Simulation summary

TASK gives an O vacancy with 2 N in place of 2 O beside it near the interface of amorphous Al2O3 on β-Ga2O3(-201) (1.1 Å into the β-Ga2O3 from interface 1) (remark: one site in one model; the defect moves or rebonds away from this site; includes a wider rearrangement of the stack; the same calculation in HSE06 missed its lab check) a (+1/0) CTL referenced to the VBM of β-Ga2O3 of 1.77 eV.

HSE06+D3(BJ) gives V_O near the amorphous-Al2O3/SnO(001) interface (in SnO, 7.6 Å from interface 2, bonded to 4 Sn atoms) (remark: one site in one model; one charge is only metastable; this method missed its lab check) a vertical charge transition level above the SnO VBM (charge +1 → 0) of 0.37 eV, a reorganisation energy released in charge state 0 after vertical charge transition from +1 of 0.44 eV, a vertical charge transition level above the SnO VBM (charge 0 → +1) of -0.44 eV, a reorganisation energy released in charge state +1 after vertical charge transition from 0 of 0.38 eV and a mass-weighted atomic displacement on charge capture or emission, ΔQ (+1/0) of 4.9 amu^½ Å.

one-shot HSE06 on r²SCAN+rVV10 orbitals and geometries predicts that a free-standing (001) film of 6 cation layers cut from polar orthorhombic (Pca21) HfO2 (polar axis c, with 4 H2O taken up on each face per 26 Å² cell, faces named by its polarization as cut) (remark: not checked against measurements; the film left that phase as it relaxed, and what it became depends on the search; some molecules are loosely bound and turn easily; sensitive to the arrangement of H; the k-mesh can miss a band edge) has an IP (P⁻ surface) of 7.39 eV and an E_vac − E_CBM at the negative polar face of 2.54 eV.

rev-vdW-DF2 predicts that the band of the O-H stretch of hydrogen-bonded OH bonded to Si (the 2nd highest in wavenumber of 3 such; one mode per cell) at the reacting site after the step O-H* + SiMe3(OEt) → O-SiMe2(OEt)* + CH4 on a-SiO2 (4.1 OH/nm²) (cell area 1.5 nm²) (remark: not checked against measurements; one small patch, and a learned potential made the glass; the product may have lower forms) has an infrared intensity per cell for polarization perpendicular to the surface of 0.6 km/mol.

HSE06-D3(BJ)//r²SCAN+rVV10 predicts that the reaction Si2Cl6(g) → Si2Cl5* + Cl* (dissociative adsorption) at the two atoms of one dimer (bare Ge and bare Ge) on otherwise H-covered Ge(001)-2×1 (2.56 nm² cell) (remark: not checked against measurements) has a ΔE_ads before reaction (negative if bound) of -0.77 eV and an energy of the product relative to the separated reactants of -2.23 eV.

TASK gives an O vacancy with added H and F near the interface of SiO2 on Si0.75Ge0.25(001) strained to Si (z = 0.3 Å into Si0.75Ge0.25, with z = 0 at interface 1) (remark: one site in one model; a metastable level in HSE06; the same calculation in HSE06 missed its lab check) a trap energy ET − EV for the +2/+1 transition, with respect to the Si0.75Ge0.25 valence band of 0.32 eV.

HSE06 predicts that Cd on Zr's site in monoclinic ZrO2 (space group P21/c) (net spin 1 μB at charge -1 and 0 μB at charge -2) (remark: one charge is never the lowest (negative U); the carrier changes its orbital on the way; the host also self-traps holes; from an extrapolated curve; such barriers missed their lab check, and real ones can be far lower) has an Eb,p (classical, CC diagram, q = -2 before capture) of 0.00 eV.

r²SCAN+rVV10 gives one Ne atom in amorphous ZrSiO4 network (static, min.-energy site, 1 cell, d(center–nearest atom) = 2.48 Å in pristine glass, min. contact d(Ne···O) = 2.60 Å) (remark: a learned potential made the glass) a highest harmonic eigenfrequency of the guest with the glass immobilised of 200 cm-1, a 2nd highest harmonic vibrational wavenumber of the guest in the rigid glass of 70 cm-1 and a 3rd highest harmonic normal-mode frequency of the gas species with the glass network fixed of 30 cm-1.

r2SCAN predicts that a Ga dangling bond (backed by two As and one O) with Si in place of the Ga near the interface of Al2O3 on Ga-terminated GaAs(001) (0.7 Å deep in GaAs, from interface 1 at its cation-terminated top (001) face bordering Al2O3) (remark: one site in one model; one charge is only metastable; the same calculation in HSE06 missed its lab check) has a trap energy ET − EV for the 0/-1 transition, with respect to the GaAs valence band of 2.12 eV.

RPBE on r²SCAN geometries predicts that Os on Ta's site in TaSi2 (space group P6222) (rich limits set by the pure elements or spontaneous vacancies, ignoring other compounds) (remark: not checked against measurements) has a solution energy of Os under Ta-rich conditions, relative to bulk Os of 1.23 eV and a solution energy of Os under Si-rich conditions, relative to bulk Os of -0.10 eV.

RPBE on r²SCAN geometries gives a manganese interstitial (Mn(i)) in tetragonal Ta4N3 (space group I4/mmm) (NaCl-derived structure with ordered structural vacancies) (remark: not checked against measurements) a solution energy of Mn relative to bulk Mn of 4.60 eV.

DD-RSH-CAM gives calcium substituting for cadmium (CaCd) in greenockite (CdS) (remark: a charge may not be stable) a transition level ε(2+/0) measured from the VBM of 0.04 eV and a transition level ε(2+/0) measured down from the CBM of 2.77 eV.